First-principles data

crystal & case & functional & remark & initial-state Ga 1s core-level shift (CLS) from the mean Ga binding energy in the defect-free film [eV] & initial-state Ga 1s core-level binding energy shift relative to the same atom in the defect-free structure [eV] \\
\hline
amorphous InGaZnO4 (cooled at 3 K/ps) & Ga atom (bonded to 5 O; 3.94 Å from the defect) at interstitial H (charge -1; as a hydroxyl; nearest metals Zn at 2.5 Å, Ga at 2.7 Å, Ga at 2.8 Å, Zn at 2.8 Å and In at 2.9 Å) & r2SCAN & not checked against measurements; a learned potential made the glass; metals trap two of the electrons, and in HSE06 such forms are almost never as stable as charge +1; without the cell's charged background, about 0.2 eV higher per unit of positive charge; with the core hole its sign may differ & -0.25 & 0.13 \\